Simulation summary

[r²SCAN+rVV10] Ba₈Pt₃S in R-3m, rhombohedral: Ba 5d contribution to N(E_F) in states per eV per Ba atom = 0.64, Pt 5d contribution to N(E_F) in states per eV per Pt atom = 0.041, S 3p contribution to N(E_F) in states per eV per S atom = 0.099
[r²SCAN] La₈Cu₂Au in C2/m, monoclinic: principal component of the electric field gradient at the gold site = 7.09 ×10²¹ V/m², electric field gradient asymmetry η at the gold nucleus = 0.54
[GW (G₀W₀@HSE06)] CuIn₂PS₂ in I-4m2, tetragonal: theoretical minimum vertical gap between the valence and conduction bands = 1.17 eV, theoretical band gap including spin-orbit coupling = 1.15 eV, theoretical min. direct gap (incl. SOC) = 1.15 eV
[r²SCAN shifted to the HSE06 gap] RbZnPuF₆ in Imma, orthorhombic: absorption threshold for vertical transitions at α = 10 μm⁻¹ = 6.78 eV
[r²SCAN] Pt₃Au₂Ga₈ in Cmmm, orthorhombic: principal component of the electric field gradient at the gold site = 7.96 ×10²¹ V/m², electric field gradient asymmetry η at the gold nucleus = 0.13, unsigned quadrupole coupling constant (QCC) of Au = 105 MHz, highest-frequency Au NQR line = 52.8 MHz
[r²SCAN] Ti₃FePd₂Al₃ in P-62m, hexagonal: mean spins by Hirshfeld partitioning (Fe) = 0.95 μB
[r²SCAN] MgPt in P4/mmm, tetragonal: principal component of the electric field gradient at the platinum site = -10.0 ×10²¹ V/m², electric field gradient asymmetry η at the platinum nucleus = 0.00
[r²SCAN with HSE06 band edges] Y2(CO3)3 in I213, interstitial O: trap level E_t − E_v (0/-) = 3.85 eV, trap depth E_c − E_t (0/-) = 3.88 eV